Calculated properties

| compound | space group | theory | result | measured |
|---|---|---|---|---|
| SrZnSnSe4 | Ama2 | r2SCAN+rVV10 | calculated minimum direct band gap 2.21 eV; calculated Eg (with SOC) 2.02 eV | SrZnSnSe4 (orthorhombic): band gap 2.14 eV |
| CaAu10Ga2 | Fmmm | r²SCAN | atomic volume 18.9 A^3/atom | - |
| C20H20CoN2O8 | P-1 | r2SCAN+rVV10 | n(N 2p) per atom summed over filled states 3.4; occupied N 2p band center relative to the valence band maximum -5.37 eV; n(H 1s) per atom summed over filled states 0.6; occupied H 1s band center relative to the valence band maximum -6.97 eV; n(Co 3d) per atom summed over filled states 7.2; occupied Co 3d band center relative to the valence band maximum -1.81 eV | - |
| KHgTlSe | F-43m | r2SCAN+rVV10 | E_f -0.60 eV/atom | - |
| Ba3LaAl2O8 | P2/c | HSE06 | calculated minimum direct band gap 2.55 eV | - |
| SrGaSn3 | C2/m | r²SCAN | smallest gallium–gallium separation d_min 2.57 Å; minimum Ga–Sn interatomic distance 2.88 Å; smallest tin–tin separation d_min 2.93 Å; minimum Sr–Sn interatomic distance 3.37 Å | - |
| C16H15ClN2O6 | P-1 | r2SCAN+rVV10 shifted to the HSE06 gap | real part of the refractive index at 589 nm with the electric field 38° off the b axis 1.52; principal refractive index at 589 nm (axis inclined 23° to c) 1.99; principal refractive index at 589 nm (43° from a) 2.02 | - |
| Rb2TlS2 | Cmc21 | r2SCAN+rVV10 | atomic volume 32.8 A^3/atom | - |
| PbNb3S6 | P63/mcm | r²SCAN | Re(ε) at 633 nm 13; absorptive part ε2 of the complex permittivity for 633 nm light 8.4 | - |
| Ba3In4Sn7 | C2/m | r²SCAN | resistivity–mean free path product along the worst axis 66.1 ×10⁻¹⁶ Ω m² | - |
| Sc2MoRh5B2 | P4/mbm | r²SCAN | unscreened intraband plasma energy 3.68 eV; lowest of the three principal unscreened plasma energies 2.11 eV; first (lowest) plasmon energy 16.63 eV; solar absorptance at zero transmittance 45 %; luminous transmittance of a 10 nm thick film 21 %; spectral width of the indefinite-permittivity range 0.00 eV | - |
| Y2ZrInO | P4/mmm | r²SCAN | C11 150 GPa; C12 38.2 GPa; C13 72.2 GPa; C33 214 GPa; C44 48.6 GPa; C66 37.6 GPa | - |
| Pt6Cu5 | P1 | r²SCAN | ħω_p 3.34 eV; RMS Fermi velocity 3.03 ×10⁵ m/s; ρλ 15.3 ×10⁻¹⁶ Ω m²; minimum plasma frequency 2.76 eV; plasma frequency along the direction where it is highest 3.93 eV; resistivity scaling figure of merit ρλ for the best axis 11.8 ×10⁻¹⁶ Ω m² | - |
| V6CrSi | Amm2 | r²SCAN | smallest vanadium–vanadium separation d_min 2.51 Å; minimum V–Cr interatomic distance 2.52 Å; minimum V–Si interatomic distance 2.55 Å | - |
| Sr2Zn3In4Sn | P-4m2 | r²SCAN | atomic volume 25.1 A^3/atom | - |
| Mg6Pt5 | Cmmm | r²SCAN | unscreened intraband plasma energy 5.37 eV; lowest of the three principal unscreened plasma energies 3.86 eV; first (lowest) plasmon energy 15.38 eV; plasmonic quality factor −ε1/ε2 at 633 nm 0.76; solar absorptance at zero transmittance 29 %; luminous transmittance of a 10 nm thick film 32 % | - |